Within LC-ωPBE-D3(BJ)/SMD//B3LYP-D4, hydrolysis of the Ge–N bond by liquid water in the Ge(OH)3-NH2 cluster model of an oxidized germanium nitride surface (3 additional explicit water molecules, pure water, associative mechanism) (remark: this method missed its lab check) is found to have a Gibbs energy of activation at 25 °C taken as the largest increase from the reactants or any preceding minimum of 45.5 kJ/mol and a log₁₀(k_TST/s⁻¹) per bond (pure H₂O, 25 °C) of 4.8.